Computed values

- Al2O3 on indium-terminated (001) InAs, Al atom (bonded to 5 O at 1.78 to 1.98 Å; 6.2 Å into the amorphous Al2O3 from the interface) in a stack: HSE06 ΔSCF (remark: atoms' shifts narrowly missed their lab check; one small model of the interface; the frozen core made Al's shifts 12% off in test molecules) Al 2p binding energy shift relative to the average inside the amorphous Al2O3 -0.37 eV
- amorphous Al2O3 capped with amorphous HfO2, Al atom (bonded to 4 O at 1.75 to 1.80 Å; 1.6 Å from the defect's centre; 0.9 Å into the amorphous Al2O3 from the interface) at an O vacancy (charge +2; 1.0 Å into the amorphous Al2O3 from the interface) in a stack: PBEsol ΔSCF on HSE06 geometries (remark: atoms' shifts narrowly missed their lab check; one small model of the interface; includes a wider rearrangement of the stack; the frozen core made Al's shifts 12% off in test molecules) Al 2p XPS peak shift toward higher binding energy from the average position inside the amorphous Al2O3 before the defect is introduced 0.49 eV, Al 2p binding energy shift due to initial-state effects, relative to the line averaged over the interior of the amorphous Al2O3 before the defect is introduced 0.67 eV, final-state relaxation component of the aluminum 2p photoemission shift from the average line inside the amorphous Al2O3 before the defect is introduced -0.18 eV
- alpha-alumina, phosphorus incorporated on the aluminum sublattice (P_Al), charge -4, atom: Al with 3 O at 1.79 to 1.80 Å and 1 P at 2.23 Å, 2.2 Å from the defect: PBEsol ΔSCF on r2SCAN geometries (remark: such values missed their lab check, which had only other elements) Al 2p core-level shift relative to the perfect crystal -2.32 eV
- wurtzite AlN (P63mc), Si on Al's site, charge +1, atom: Al with 4 N at 1.87 to 1.95 Å, 3.1 Å from the defect: HSE06 ΔSCF on r2SCAN geometries (remark: such values missed their lab check, which had only other elements) Al 2p core-level shift relative to the perfect crystal 0.64 eV
- Al0.25Ga0.75N coherently grown on (0001)-oriented GaN, Al atom (bonded to 4 N at 1.86 to 1.91 Å; 3.8 Å from the defect's centre; 1.6 Å into the Al0.25Ga0.75N from the interface at the Ga face (0001) of GaN) at interstitial H (charge -1; 2.3 Å into the Al0.25Ga0.75N from the interface at the Ga face (0001) of GaN) in a stack: PBEsol ΔSCF on HSE06 geometries (remark: atoms' shifts narrowly missed their lab check; one small model of the interface; the alloy is an ordered stand-in; the frozen core made Al's shifts 12% off in test molecules) Al 2p chemical shift relative to the same atom in the absence of the defect -0.48 eV, Al 2p chemical shift due to initial-state effects, relative to the same atom in the defect-free system -0.48 eV, final-state component of the Al 2p CLS vs. the same atom in the defect-free cell 0.00 eV
- amorphous Al2O3 on the (-201) surface of β-Ga2O3, Al atom (bonded to 3 O at 1.75 to 1.77 Å and 1 F at 1.83 Å; bonded to the added F; 0.5 Å into the amorphous Al2O3 from the interface) at an O vacancy with added F (charge +1; 0.9 Å into the amorphous Al2O3 from the interface) in a stack: PBEsol ΔSCF on HSE06 geometries (remark: atoms' shifts narrowly missed their lab check; one small model of the interface; the glass has partly ordered; the frozen core made Al's shifts 12% off in test molecules) Al 2p XPS peak shift toward higher binding energy from the average position inside the amorphous Al2O3 before the defect is introduced 1.04 eV, Al 2p binding energy shift due to initial-state effects, relative to the line averaged over the interior of the amorphous Al2O3 before the defect is introduced 1.08 eV, final-state relaxation component of the aluminum 2p photoemission shift from the average line inside the amorphous Al2O3 before the defect is introduced -0.04 eV
- amorphous Al2O3 between TaN(001) electrodes with 4.8 more O per nm², Al atom (bonded to 4 O at 1.74 to 1.82 Å; 3.0 Å into the amorphous Al2O3 from the electrode's outer plane) in a stack: LAK ΔSCF on r2SCAN geometries (remark: atoms' shifts narrowly missed their lab check; one small model of the interface; the stack has a lower, rebuilt form; the shift's zero is unsure by a few tenths of an eV; the frozen core made Al's shifts 12% off in test molecules) core-level shift (CLS) of Al 2p from its mean binding energy in amorphous Al2O3 between 3 and 5.5 Å from the metal 0.15 eV
- amorphous InGaZn4O7 capped with amorphous Al2O3, Al atom (bonded to 5 O at 1.79 to 2.07 Å; 2.0 Å from the defect's centre; 1.8 Å into the amorphous Al2O3 from the interface) at an O vacancy with added 2 H (charge +4; 0.1 Å into the amorphous InGaZn4O7 from the interface) in a stack: HSE06 ΔSCF (remark: atoms' shifts narrowly missed their lab check; one small model of the interface; includes a wider rearrangement of the stack; the passivant doesn't stay bonded at the defect; the frozen core made Al's shifts 12% off in test molecules) Al 2p XPS peak shift toward higher binding energy from the average position inside the amorphous Al2O3 before the defect is introduced 2.02 eV
- amorphous InGaZnO4 capped with amorphous Al2O3, Al atom (bonded to 3 O at 1.75 to 1.79 Å and 1 N at 1.85 Å; bonded to the added N; 3.7 Å into the amorphous Al2O3 from the interface) at an O vacancy with added N (charge -1; 2.6 Å into the amorphous Al2O3 from the interface) in a stack: PBEsol ΔSCF on HSE06 geometries (remark: atoms' shifts narrowly missed their lab check; one small model of the interface; includes a wider rearrangement of the stack; the frozen core made Al's shifts 12% off in test molecules) Al 2p XPS peak shift toward higher binding energy from the average position inside the amorphous Al2O3 before the defect is introduced -0.68 eV, Al 2p binding energy shift due to initial-state effects, relative to the line averaged over the interior of the amorphous Al2O3 before the defect is introduced -0.60 eV, final-state relaxation component of the aluminum 2p photoemission shift from the average line inside the amorphous Al2O3 before the defect is introduced -0.08 eV
- Al2O3/Al0.25Ga0.75N(0001) stack, Al atom (bonded to 2 O at 1.80 to 1.87 Å and 2 N at 1.88 to 1.90 Å; 1.9 Å from the defect's centre; 0.8 Å into the Al0.25Ga0.75N from the interface at the Ga face (0001) of Al0.25Ga0.75N) at an N vacancy (charge +1; 1.5 Å into the Al0.25Ga0.75N from the interface at the Ga face (0001) of Al0.25Ga0.75N) in a stack: HSE06 ΔSCF (remark: atoms' shifts narrowly missed their lab check; one small model of the interface; the glass has partly ordered; includes a wider rearrangement of the stack; atoms move off their sites; the frozen core made Al's shifts 12% off in test molecules) Al 2p binding energy shift referenced to the average in the interior of defect-free Al0.25Ga0.75N 0.94 eV
- diamond cubic silicon, aluminum at a substitutional site complexed with a sodium interstitial (Al_Si–Na_i), charge 0, atom: Al with 4 Si at 2.36 to 2.51 Å and 1 Na at 2.53 Å, part of the defect: r2SCAN ΔSCF (remark: such values missed their lab check, which had only other elements; one k-point can split like atoms by about 0.3 eV) ΔEB(Al 2p) relative to Al_Si (q = -1) 0.62 eV, Al 2p initial-state CLS vs. Al_Si (q = -1) 0.64 eV, core-hole screening contribution to the Al 2p binding-energy shift with respect to substitutional Al_Si with charge -1 -0.02 eV
- wurtzite zinc oxide (P63mc), aluminum incorporated on the zinc sublattice complexed with lithium incorporated on the zinc sublattice (Al_Zn–Li_Zn), charge 0, atom: Al with 4 O at 1.76 to 1.80 Å, part of the defect: PBEsol ΔSCF on r2SCAN geometries (remark: such values missed their lab check, which had only other elements) ΔEB(Al 2p) relative to Al_Zn (q = +1) -0.51 eV
- amorphous Al2O3 on amorphous SiO2, Al atom (bonded to 4 O at 1.73 to 1.80 Å; 2.4 Å from the defect's centre; 0.9 Å into the amorphous Al2O3 from the interface) at interstitial H (charge +1; 0.4 Å into the amorphous Al2O3 from the interface) in a stack: r2SCAN ΔSCF on HSE06 geometries (remark: atoms' shifts narrowly missed their lab check; one small model of the interface; the frozen core made Al's shifts 12% off in test molecules) Al 2p chemical shift relative to the same atom in the absence of the defect 1.48 eV
- amorphous Al2O3 on ZnO(11-20), Al atom (bonded to 5 O at 1.81 to 1.94 Å; 5.3 Å into the amorphous Al2O3 from the interface) in a stack: HSE06 ΔSCF (remark: atoms' shifts narrowly missed their lab check; one small model of the interface; the frozen core made Al's shifts 12% off in test molecules) Al 2p binding energy shift relative to the average inside the amorphous Al2O3 0.02 eV
- amorphous Al2O3 capped with amorphous ZrO2, Al atom (bonded to 3 O at 1.82 to 1.98 Å and 1 Al at 2.77 Å; 1.4 Å from the defect's centre; 2.9 Å into the amorphous Al2O3 from the interface) at an O vacancy (charge 0; 3.1 Å into the amorphous Al2O3 from the interface) in a stack: r2SCAN ΔSCF on HSE06 geometries (remark: atoms' shifts narrowly missed their lab check; one small model of the interface; includes a wider rearrangement of the stack; the frozen core made Al's shifts 12% off in test molecules) Al 2p XPS peak shift toward higher binding energy from the average position inside the amorphous Al2O3 before the defect is introduced -1.06 eV
- Al2SiO5/GaN(0001) stack, Al atom (bonded to 4 O at 1.79 to 1.99 Å and 1 N at 1.99 Å; 1.0 Å into the amorphous Al2SiO5 from the interface at the N face (000-1) of GaN) in a stack: HSE06 ΔSCF (remark: atoms' shifts narrowly missed their lab check; one small model of the interface; the frozen core made Al's shifts 12% off in test molecules) Al 2p binding energy shift relative to the average inside the amorphous Al2SiO5 -0.88 eV
- monoclinic zirconia, aluminum incorporated on the zirconium sublattice complexed with nitrogen incorporated on the oxygen sublattice (Al_Zr–N_O), charge +2, on the O site with 3 Zr at 2.05 to 2.16 Å, atom: Al with 4 O at 1.82 to 1.91 Å and 1 N at 1.90 Å, part of the defect: HSE06 ΔSCF on r2SCAN geometries (remark: such values missed their lab check, which had only other elements) ΔEB(Al 2p) relative to Al_Zr (q = -1) 0.00 eV
- Al2O3 on gallium-terminated (001) GaAs, Al atom (bonded to 5 O at 1.84 to 2.05 Å; 1.8 Å into the amorphous Al2O3 from the interface) in a stack: PBEsol ΔSCF on HSE06 geometries (remark: atoms' shifts narrowly missed their lab check; one small model of the interface; the frozen core made Al's shifts 12% off in test molecules) Al 2p binding energy shift relative to the average inside the amorphous Al2O3 0.50 eV, ΔEB(Al 2p, initial state) relative to the amorphous Al2O3 interior mean 0.83 eV, screening contribution to the Al 2p binding energy shift relative to the average in the amorphous Al2O3 interior -0.33 eV
- amorphous Al2O3 on amorphous InGa3Zn2O8, Al atom (bonded to 5 O at 1.80 to 1.97 Å; 0.1 Å into the amorphous Al2O3 from the interface) in a stack: PBEsol ΔSCF on HSE06 geometries (remark: atoms' shifts narrowly missed their lab check; one small model of the interface; the frozen core made Al's shifts 12% off in test molecules) Al 2p binding energy shift relative to the average inside the amorphous Al2O3 0.26 eV, ΔEB(Al 2p, initial state) relative to the amorphous Al2O3 interior mean 0.44 eV, screening contribution to the Al 2p binding energy shift relative to the average in the amorphous Al2O3 interior -0.18 eV
- c-indium oxide, aluminum incorporated on the indium sublattice complexed with carbon incorporated on the oxygen sublattice (Al_In–C_O), charge +2, on the In site with 6 O at 2.13 to 2.23 Å, atom: Al with 3 O at 1.77 to 1.78 Å, 1 C at 1.91 Å and 2 In at 2.85 to 2.87 Å, part of the defect: HSE06 ΔSCF on r2SCAN geometries (remark: such values missed their lab check, which had only other elements) ΔEB(Al 2p) relative to Al_In (q = 0) -0.02 eV
- Al2O3/In0.5Ga0.5As(110) stack, Al atom (bonded to 4 O at 1.69 to 1.90 Å; 6.0 Å into the amorphous Al2O3 from the interface) in a stack: r2SCAN ΔSCF on HSE06 geometries (remark: atoms' shifts narrowly missed their lab check; one small model of the interface; the alloy is an ordered stand-in; the frozen core made Al's shifts 12% off in test molecules) Al 2p binding energy shift relative to the average inside the amorphous Al2O3 -0.41 eV
- single-layer WSe2 with an amorphous Al2O3 overlayer, Al atom (bonded to 4 O at 1.69 to 1.78 Å; 6.1 Å into the amorphous Al2O3 from the interface) in a stack: HSE06 ΔSCF on HSE06+D3(BJ) geometries (remark: atoms' shifts narrowly missed their lab check; one small model of the interface; the frozen core made Al's shifts 12% off in test molecules) Al 2p binding energy shift relative to the average inside the amorphous Al2O3 -0.21 eV
- α-quartz SiO2 (P3221), Al on Si's site next to S on O's site, charge +1, atom: Al with 4 O at 1.68 to 1.96 Å, part of the defect: PBEsol ΔSCF on r2SCAN geometries (remark: such values missed their lab check, which had only other elements) ΔEB(Al 2p) relative to Al_Si (q = -1) 3.65 eV
- rutile GeO2 (P42/mnm), Al on Ge's site next to a vacancy of O, charge -1, atom: Al with 5 O at 1.78 to 1.86 Å, part of the defect: r2SCAN ΔSCF (remark: such values missed their lab check, which had only other elements) ΔEB(Al 2p) relative to Al_Ge (q = -1) 0.24 eV, Al 2p initial-state CLS vs. Al_Ge (q = -1) 0.31 eV, core-hole screening contribution to the Al 2p binding-energy shift with respect to substitutional Al_Ge with charge -1 -0.07 eV
- amorphous Al2O3 capacitor with W(110) electrodes and 6.2 excess O atoms per nm², Al atom (bonded to 5 O at 1.82 to 2.02 Å; 4.6 Å into the amorphous Al2O3 from the electrode's outer plane) in a stack: PBEsol ΔSCF on r2SCAN geometries (remark: atoms' shifts narrowly missed their lab check; one small model of the interface; the stack has a lower, rebuilt form; the shift's zero is unsure by a few tenths of an eV; the frozen core made Al's shifts 12% off in test molecules) core-level shift (CLS) of Al 2p from its mean binding energy in amorphous Al2O3 between 3 and 5.5 Å from the metal 0.48 eV, initial-state Al 2p binding-energy shift, referenced to the average in the a-Al2O3 at 3–5.5 Å from the metal 0.36 eV, final-state (relaxation) component of the Al 2p chemical shift referenced to the mean peak position in amorphous Al2O3 at 3 to 5.5 Å from the metal 0.12 eV
- ordered Hf0.5Zr0.5O2 (Pc), aluminum incorporated on the zirconium sublattice complexed with aluminum incorporated on the zirconium sublattice (Al_Zr–Al_Zr), polar orthorhombic phase, Hf and Zr in alternate (001) planes, charge -2, atom: Al with 6 O at 1.90 to 2.15 Å, part of the defect: PBEsol ΔSCF on r2SCAN geometries (remark: such values missed their lab check, which had only other elements) ΔEB(Al 2p) relative to Al_Hf (q = -1) -0.21 eV
- amorphous In3GaZn2O8 capped with amorphous Al2O3, Al atom (bonded to 6 O at 1.84 to 2.02 Å; 1.2 Å into the amorphous Al2O3 from the interface) in a stack: HSE06 ΔSCF (remark: atoms' shifts narrowly missed their lab check; one small model of the interface; the frozen core made Al's shifts 12% off in test molecules) Al 2p binding energy shift relative to the average inside the amorphous Al2O3 -0.34 eV
- amorphous Al2O3 between TiN(001) electrodes with 5.2 more O per nm², Al atom (bonded to 3 O at 1.72 to 1.77 Å and 1 N at 1.88 Å; bonded to the added N; 2.6 Å into the amorphous Al2O3 from the electrode's outer plane) at interstitial N (1.0 Å outside the electrode's outer plane) in a stack: PBEsol ΔSCF on r2SCAN geometries (remark: atoms' shifts narrowly missed their lab check; one small model of the interface; the stack has a lower, rebuilt form; includes a wider rearrangement of the stack; atoms move off their sites; the frozen core made Al's shifts 12% off in test molecules) Al 2p chemical shift relative to the same atom in the absence of the defect -0.62 eV, Al 2p chemical shift due to initial-state effects, relative to the same atom in the defect-free system -0.45 eV, final-state component of the Al 2p CLS vs. the same atom in the defect-free cell -0.17 eV
- Al2O3/GaN(0001) stack, Al atom (bonded to 4 O at 1.73 to 1.81 Å; 1.8 Å from the defect's centre; 1.5 Å into the amorphous Al2O3 from the interface at the Ga face (0001) of GaN) at an O vacancy (charge +2; 2.7 Å into the amorphous Al2O3 from the interface at the Ga face (0001) of GaN) in a stack: HSE06 ΔSCF (remark: atoms' shifts narrowly missed their lab check; one small model of the interface; the glass has partly ordered; includes a wider rearrangement of the stack; atoms move off their sites; the frozen core made Al's shifts 12% off in test molecules) Al 2p XPS peak shift toward higher binding energy from the average position inside the amorphous Al2O3 before the defect is introduced -0.06 eV
- Al2O3 on 4H-SiC(0001), Al atom (bonded to 6 O at 1.74 to 2.07 Å; 5.8 Å into the amorphous Al2O3 from the interface at the C face (000-1) of 4H-SiC) in a stack: PBEsol ΔSCF on HSE06 geometries (remark: atoms' shifts narrowly missed their lab check; one small model of the interface; the frozen core made Al's shifts 12% off in test molecules) Al 2p binding energy shift relative to the average inside the amorphous Al2O3 -0.44 eV, ΔEB(Al 2p, initial state) relative to the amorphous Al2O3 interior mean -0.38 eV, screening contribution to the Al 2p binding energy shift relative to the average in the amorphous Al2O3 interior -0.06 eV
- InGaZnO4 (P2/m), Al on Ga's site next to Zn on Ga's site, Ga and Zn ordered in rows, charge -1, atom: Al with 5 O at 1.78 to 1.95 Å, part of the defect: HSE06 ΔSCF on r2SCAN geometries (remark: such values missed their lab check, which had only other elements) ΔEB(Al 2p) relative to Al_Ga (q = 0) -0.60 eV
- diamond (carbon), aluminum at a substitutional site complexed with a hydrogen interstitial (Al_C–H_i), charge 0, atom: Al with 1 H at 1.45 Å and 6 C at 1.72 to 2.34 Å, part of the defect: HSE06 ΔSCF on r2SCAN geometries (remark: such values missed their lab check, which had only other elements) ΔEB(Al 2p) relative to Al_C (q = -1) 2.46 eV